Computed values

Crystal, Space group, Case, Theory, Result
MgSnO2(0 1 0) surface, P21/m, 7.0 Å slab, HSE06+D3(BJ), ionization energy 5.2 eV
Nb3Ir, Pm-3n, -, SCAN, density of states within about 0.4 eV of the Fermi level 0.636 states/eV per atom